{"formula": "amorphous SiO2 with 4.1 OH groups/nm²", "case": "Ta atom (in C10H31N5Ta; bonded to 5 N, and to O of the surface) of reacted Ta(NMe2)5 (turned into C10H31N5Ta (with H from the slab, on O)), adsorbed at an areal density of 0.69/nm²", "xc": "r2SCAN on r2SCAN+rVV10 geometries", "remark": "one small patch, and a learned potential made the glass; the surface is metastable, as it has a lower form; other products may be lower", "Bader charge of Ta (ground state) [e]": 2.66, "Bader charge of Ta (with the core hole, counting its charge) [e]": 2.38, "adsorbate's gain of Bader electrons with the core hole (which overstates the charge transfer)": 0.15}
{"formula": "bare cubic TaN(100), distorted", "case": "surface Ta atom (bonded to 5 N and H, and to C of the adsorbate; 0.7 Å below the adsorbate-free surface's top heavy atom; one of 2 alike) beside intact adsorbed AlMe3, coverage 0.65 per nm²", "xc": "r2SCAN on r2SCAN+rVV10 geometries", "remark": "the thin slab distorts; the surface is metastable, as it has a lower form", "Bader charge of Ta (ground state) [e]": 1.84, "Bader charge of Ta (with the core hole, counting its charge) [e]": 1.34}
{"formula": "Ta_i in amorphous Ti42C17N41", "case": "inserted into the largest voids, then relaxed, average over sites", "xc": "r2SCAN", "remark": "a learned potential made the glass", "Bader charge of Ta (at the easiest hop's saddle) [e]": 2.10, "Bader volume of Ta (at the easiest hop's saddle) [Å³]": 12.4, "magnetic moment of Ta (at the easiest hop's saddle) [μB]": 0.0, "distance from Ta to its nearest atom (at the easiest hop's saddle) [Å]": 1.98}
{"formula": "bare Mo(110)", "case": "Ta atom (bonded to 5 N, and to 4 Mo of the surface) of intact adsorbed Ta(NMe2)5, coverage 0.89 per nm²", "xc": "r2SCAN on r2SCAN+rVV10 geometries", "remark": "partly dissociated, with a bond stretched by over 18%; at best metastable, as a reacted form is lower", "Bader charge of Ta (ground state) [e]": 2.08, "Bader charge of Ta (with the core hole, counting its charge) [e]": 1.54, "adsorbate's gain of Bader electrons with the core hole (which overstates the charge transfer)": 1.22}
{"formula": "amorphous Al2O3 with 7.2 OH groups/nm²", "case": "Ta atom (bonded to 5 F, and to 3 O of the surface) of intact adsorbed TaF5, adsorbed at an areal density of 0.90/nm²", "xc": "r2SCAN on r2SCAN+rVV10 geometries", "remark": "one small patch, and a learned potential made the glass; the surface is metastable, as it has a lower form; a bond of the surface opens", "Bader charge of Ta (ground state) [e]": 3.12, "Bader charge of Ta (with the core hole, counting its charge) [e]": 3.05, "adsorbate's gain of Bader electrons with the core hole (which overstates the charge transfer)": 0.41}
{"formula": "amorphous Si3N4 with 4.3 NH2 and 4.3 NH per nm²", "case": "Ta atom (bonded to 5 Cl, and to N of the surface) of intact adsorbed TaCl5, coverage 0.86 per nm²", "xc": "r2SCAN on r2SCAN+rVV10 geometries", "remark": "one small patch, and a learned potential made the glass; the surface is metastable, as it has a lower form; a bond of the surface opens; less sure, as electrons probably drifted into a level that the hole pulls down", "Bader charge of Ta (with the core hole, counting its charge) [e]": 2.27, "adsorbate's gain of Bader electrons with the core hole (which overstates the charge transfer)": 0.43}
{"formula": "bare Cu(111) slab", "case": "Ta atom (bonded to 5 Cl, and to 2 Cu of the surface) of intact adsorbed TaCl5, adsorbed at an areal density of 1.14/nm²", "xc": "r2SCAN on r2SCAN+rVV10 geometries", "Bader charge of Ta (ground state) [e]": 2.18, "Bader charge of Ta (with the core hole, counting its charge) [e]": 1.62, "adsorbate's gain of Bader electrons with the core hole (which overstates the charge transfer)": 1.29}
{"formula": "Nb", "sg": "Im-3m, #229", "case": "Ta_Nb at the unstable stacking fault along the 1/2[1-11] slip path on (110)", "xc": "r2SCAN", "Bader charge of Ta (on the site nearest the fault plane) [e]": -0.21, "distance from Ta to its nearest atom (on the site nearest the fault plane) [Å]": 2.859, "Bader charge of Ta (far from the fault) [e]": -0.20, "distance from Ta to its nearest atom (far from the fault) [Å]": 2.871, "relaxation volume (far from the fault) [Å³]": 0.0}
{"formula": "Ta_W in a-WN", "case": "sample mean, one value per site", "xc": "r2SCAN", "remark": "a learned potential made the glass", "Bader charge of Ta [e]": 1.88, "Bader volume of Ta [Å³]": 12.3, "magnetic moment of Ta [μB]": 0.0, "distance from Ta to its nearest atom [Å]": 2.05}
{"formula": "bare (100)-oriented silicon surface with asymmetric dimers in a primitive (2×2) pattern", "case": "Ta atom (bonded to 5 N) of intact adsorbed Ta(NMe2)5, adsorbed at an areal density of 0.85/nm²", "xc": "r2SCAN on r2SCAN+rVV10 geometries", "remark": "partly dissociated, with a bond stretched by over 18%; at best metastable, as a reacted form is lower", "Bader charge of Ta (ground state) [e]": 2.46}
{"formula": "bare Ta(110) slab", "case": "surface Ta atom (bonded to 10 Ta, and to Cl of the adsorbate; level with the adsorbate-free surface's top heavy atom; one of 6 alike) beside reacted AlCl3 (split into Al (on Ta) and 3 × Cl (on Ta)), adsorbed at an areal density of 0.81/nm²", "xc": "r2SCAN on r2SCAN+rVV10 geometries", "remark": "other products may be lower", "Bader charge of Ta (ground state) [e]": 0.18, "Bader charge of Ta (with the core hole, counting its charge) [e]": -0.53, "range of the initial-state Ta 4f7/2 shifts over the like atoms (highest less lowest) [eV]": 0.06}
{"formula": "Ru", "sg": "P63/mmc, #194", "case": "Ta_Ru at the (10-12) CTB", "xc": "r2SCAN", "Bader charge of Ta (on the tighter site in the fault plane) [e]": 1.35, "distance from Ta to its nearest atom (on the tighter site in the fault plane) [Å]": 2.554, "Bader charge of Ta (far from the fault) [e]": 1.40, "distance from Ta to its nearest atom (far from the fault) [Å]": 2.672, "relaxation volume (far from the fault) [Å³]": 4.0}
{"formula": "WSi2", "sg": "I4/mmm", "case": "Ta on Si's site", "xc": "r2SCAN", "Bader charge of Ta [e]": 1.06, "magnetic moment of Ta [μB]": 0.0, "relaxation volume [Å³]": 9.2, "shortest Ta-Si distance [Å]": 2.64, "shortest Ta-W distance [Å]": 2.65}
{"formula": "an extra Ta atom in amorphous Ta2N", "case": "relaxed from the largest voids, mean over sites", "xc": "r2SCAN", "remark": "a learned potential made the glass", "Bader charge of Ta (at the easiest hop's saddle) [e]": 0.77, "Bader volume of Ta (at the easiest hop's saddle) [Å³]": 16.2, "magnetic moment of Ta (at the easiest hop's saddle) [μB]": 0.0, "distance from Ta to its nearest atom (at the easiest hop's saddle) [Å]": 2.08}
{"formula": "amorphous HfO2 between TaN(001) electrodes", "case": "Ta atom (bonded to 5 N at 2.13 to 2.26 Å; in the electrode's outer plane) in a stack", "xc": "r2SCAN", "remark": "one small model of the interface", "Bader charge of Ta (ground state) [e]": 1.67}
{"formula": "Ag", "sg": "Fm-3m, #225", "case": "Ta_Ag at the (111) CTB", "xc": "r2SCAN", "Bader charge of Ta (on the site nearest the fault plane) [e]": 1.18, "distance from Ta to its nearest atom (on the site nearest the fault plane) [Å]": 2.886, "Bader charge of Ta (far from the fault) [e]": 1.18, "distance from Ta to its nearest atom (far from the fault) [Å]": 2.887, "relaxation volume (far from the fault) [Å³]": 0.0}
{"formula": "one Ta atom on defect-free freestanding single-layer 1H-MoSe2", "case": "relaxed adsorption geometry", "xc": "r2SCAN+rVV10", "Bader charge of Ta [e]": 0.85, "Hirshfeld moment of Ta [μB]": 2.72, "net spin moment [μB]": 5, "shortest Ta-Se distance [Å]": 2.49, "shortest Ta-Mo distance [Å]": 3.15}
{"formula": "Ta adatom on free-standing O-doped 1H-MoS2 monolayer (one upper-face S replaced by O)", "case": "relaxed adsorption configuration, approached from below", "xc": "r2SCAN+rVV10", "Bader charge of Ta [e]": 1.35, "Hirshfeld moment of Ta [μB]": 0.17, "net spin moment [μB]": 1, "shortest Ta-S distance [Å]": 2.23, "shortest Ta-Mo distance [Å]": 2.55}